When the Ge_{Al}-O_{i} associate in sapphire (aluminum(III) oxide) (charge 0, spin 1/2, about C1 symmetry, nucleus: Al with 7 O at 1.85 to 2.15 Å, 1.87 Å from the atom with the most spin) is calculated with DD-PBE0 on HSE06 geometries (remark: this charge is never the stable one), the ²⁷Al nuclear quadrupole coupling constant (NQCC) is 2.38 MHz and the net spin within the atom's Voronoi cell is -0.009 electrons.

We ran PBEsol on HSE06 geometries on the Hf_{Al}-V_{Al} associate in AlN (aluminium nitride) (charge -1, spin 1/2, about C1 symmetry, nucleus: Al with 4 N at 1.88 to 1.90 Å, 4.6 Å from the atom with the most spin) and found that its ²⁷Al nuclear quadrupole coupling constant (NQCC) is 1.84 MHz and its net spin within the atom's Voronoi cell is 0.004 electrons.